DFT results

elementary step Ir(CH2CHCH2)(CO)3* + O* ⟶ Ir(CH2CHCH)(CO)3* + OH* on O-precovered Ir(211) at 7.7 O per nm², slab cell with a surface area of 1.82 nm² / rev-vdW-DF2 (remark: this method missed its lab check on clean surfaces' barriers; only an estimate, as no saddle converged; the clean surface's cell may differ in width) / TS energy shift, covered minus clean surface, gas-referenced 2.16 eV